Q: What does LDA give for the (110) surface of SnSeTe (Pnma) (7.8 Å film)?
A: The work function φ is 5.0 eV.

Q: What does rMGGAC give for a (110) film of RuB2 (about 7 Å thick, with P for the outermost B)?
A: The work function φ is 5.2 eV.

Q: What does r²SCAN give for a (010) slab of TiTaNi₂Si₂ (Amm2) (3.9 Å film)?
A: The work function φ is 4.5 eV.

Task: estimate the HSE result for a (010) slab of InGa₄Al (C2/m) (9.6 Å film).
Answer: work function φ 4.3 eV

Task: estimate the vdW-DF3-opt1 result for a (112̄0) slab of Ba₂PdGe (R3m) (9.0 Å film).
Answer: work function φ 2.8 eV

Task: estimate the r²SCAN result for a (100)-oriented film of Pd₂Zn₅ (about 13 Å thick, with Hg for the outermost Zn).
Answer: work function φ 4.4 eV

Q: What does r²SCAN give for a (0001) film of Co2Se3 (about 10 Å thick, with Cr for the outermost Co) (remark: doubtful: the cells may differ in a second way, such as a distortion that only some of them made, so their differences needn't come from the stated change)?
A: The work function φ is 5.5 eV.

Task: estimate the r2SCAN+D3(BJ)-ATM result for a (001) slab of RuRh₅Al₆ (Immm) (6.3 Å film).
Answer: work function φ 4.7 eV

Q: What does PBEsol+SOC give for a (100) slab of PrTeCl (P4/nmm) (4.4 Å film)?
A: The work function φ is 5.0 eV.

Task: estimate the HSE result for a (110) slab of Hf₃MoRu₂ (P4/mmm) (6.8 Å film).
Answer: work function φ 4.4 eV

Q: What does GGA-PBEsol give for a (110) slab of TiWCr₂N₂ (P4mm) (8.3 Å film)?
A: The work function φ is 4.0 eV.

Task: estimate the LDA result for the (110) surface of Hf2ZnIn (P4/mmm) (8.5 Å film).
Answer: work function φ 4.2 eV